Calculations on hexagonal ordered In0.25Al0.75S (space group #186) (+3% (0001) biaxial strain, out-of-plane dimension fixed) with r²SCAN+D3(BJ) yield a mean in-plane stress, positive in tension of 3.805 GPa.
Calculations on trigonal In6N4PAs (space group #156) (biaxial ε_∥ = -2%, (0001) plane) with PBEsol yield a mean in-plane stress, positive in tension of -3.730 GPa.
Calculations on tetragonal PdCaBN (space group #129) (+3% (110) biaxial strain, out-of-plane dimension fixed) with HSE06 yield a mean in-plane stress, positive in tension of 7.608 GPa.
Calculations on tetragonal GaAuCu2Se4 (space group #121) (+2% (100) biaxial strain, out-of-plane dimension fixed) with r2SCAN yield a mean in-plane stress, positive in tension of 2.688 GPa.
Calculations on Ni2Ag2In5Bi (space group P3m1) (-3% biaxial strain in the (0001) plane) with HSE06 yield a mean in-plane stress, positive in tension of -2.651 GPa.
Calculations on orthorhombic SnCa2O4 (space group #55) (+3% (100) biaxial strain, out-of-plane dimension fixed) with r2SCAN yield a mean in-plane stress, positive in tension of 8.330 GPa.
Calculations on BaSbH (space group P1) (+3% biaxial strain in the (010) plane, other dimensions held) with PBEsol yield a mean in-plane stress, positive in tension of 1.715 GPa.
With WC, we obtain for CoNiP (space group P4/nmm) (+3% biaxial strain in the (100) plane) a mean in-plane stress, positive in tension of 8.274 GPa.
Calculations on monoclinic NaSbS2 (space group #12) (biaxial ε_∥ = +3%, (001) plane) with r2SCAN yield a mean in-plane stress, positive in tension of 2.203 GPa.
With r2SCAN, we obtain for monoclinic ordered Sn0.25Si0.75O2 (space group #5) (biaxial ε_∥ = +4.5%, (001) plane) a mean in-plane stress, positive in tension of 0.989 GPa.
Calculations on orthorhombic SnPb3SeTe2S (space group #25) (biaxial ε_∥ = -1.6%, (001) plane) with r2SCAN yield a mean in-plane stress, positive in tension of -1.582 GPa.
Calculations on orthorhombic Co6PdPt5 (space group #71) (biaxial ε_∥ = +2.4%, (001) plane) with PET-OMat-S (machine-learned potential) yield a mean in-plane stress, positive in tension of 5.039 GPa.
With rev-vdW-DF2, we obtain for monoclinic HfS2Br2 (space group #12) (biaxial ε_∥ = +4.5%, (001) plane) a mean in-plane stress, positive in tension of 3.469 GPa.
With PBEsol, we obtain for tetragonal Cu2BaO2 (space group #141) (+3% (110) biaxial strain, out-of-plane dimension fixed) a mean in-plane stress, positive in tension of 4.880 GPa.
Calculations on cubic Ne (space group #229) (+3% (001) biaxial strain, out-of-plane dimension fixed) with r²SCAN+D3(BJ) yield a mean in-plane stress, positive in tension of 0.182 GPa.
With PBEsol, we obtain for Ru2CoPt4Cu (space group P4/mmm) (-1% biaxial strain in the (001) plane) a mean in-plane stress, positive in tension of -4.108 GPa.